Simulation summary

| compound | space group | system | functional | result |
|---|---|---|---|---|
| tetragonal Al2NiRu | P4/mmm | - | optB86b-vdW | density of electronic states g(E) within roughly 0.2 eV on either side of the Fermi level 0.358 states/eV per atom; mean Fermi velocity ⟨v_F⟩ 5.269 10⁵ m/s |
| CaGa4O7 | C2/c | +1% uniaxial strain along [010] | EV93 | electron effective mass m* 0.39 m0 |
| rhombohedral AuPdSn6 | R-3 | - | GGA-PBEsol | density of electronic states g(E) within roughly 0.2 eV on either side of the Fermi level 0.419 states/eV per atom |
| orthorhombic MoReS8TaZr | Pmm2 | - | HSE06+D3(BJ) | calculated E_g 0.0 eV |